crystal  space group  system  functional  remark  κ$_L$ along b at 300 K (r2SCAN, phonon BTE, modified mass for one element) [W/(m·K)]  κ$_L$ along c at 300 K (r2SCAN BTE, mass of one atomic species changed) [W/(m·K)]
Sc$_2$SiTe  R$\bar{3}$m  temperature: 300, mass of: Te, mass: 28.1  Boltzmann equation in r²SCAN+rVV10, with Te's mass set to 28.1  without scattering by electrons; metallic, and in good metals electrons carry most of the heat; the lattice part leaves out scattering by electrons, so may be too high  22.19  20.43